Q: What does r2SCAN give for Cr_Au in L12 AuCu3 (space group Pm-3m) (site fraction 1/8) (remark: doubtful)?
A: The net spin magnetisation per cell is 3.646 μ_B.

Q: What does PBEsol give for I_S (site 4 of 4) in Ag2ZnSiS4 (space group Pc) (site fraction 1/16) (remark: doubtful: the k-mesh, or the interpolation on it, may be too coarse)?
A: The net spin magnetisation per cell is 0.926 μ_B.